First-principles data

crystal  symmetry  system  functional  frequency below which phonons contribute 50% of κ_L in 100 nm grains [cm^-1]  frequency below which phonons contribute 90% of κ_L in 100 nm grains [cm^-1]
Sr2CoNbO6  Fm-3m  at 600 K  r2SCAN+U  147  398
zabuyelite (Li2CO3)  -  calculated at 300 K  DFT-r2SCAN  111  212